1. W2Cr5N7 (P-6m2): PBEsol volume per atom 8.6 Å³/atom
2. Co2FeCd (Fm-3m): PBE calculated density 8.948 g/cm3, mean NN distance 2.584 Å, cell parameter a 5.966 Å, mean bond length between the Cd site and its 8 nearest neighbours 2.584 Å
3. LuGaAl2O6 (R3): PBEsol formation energy -2.91 eV/atom
4. HfNbIr2O8 (C2/m), -1% uniaxial deformation along [001]: PBE volume per atom 11.7 Å³/atom